{"formula": "Ba3Sb2", "sg": "P-3m1", "case": "keeping the Ba3Bi2 lattice", "xc": "LAK", "theoretical smallest direct gap [eV]": 1.022}
{"formula": "YGaSi2", "sg": "P4/mmm", "xc": "LDA", "volume [Å³/atom]": 17}
{"formula": "ordered Mg0.5Cd0.25Zn0.25Se", "sg": "Amm2", "xc": "r²SCAN-L", "hole mass (harmonic mean over directions) [m_e]": 0.472}
{"formula": "GeBi2SeTe3", "sg": "R3m", "case": "biaxial ε_∥ = +2.4%, (11-20) plane", "xc": "LDA", "energy relative to the unstrained cell [meV/atom]": 8.311, "mean in-plane stress, positive in tension [GPa]": 1.785}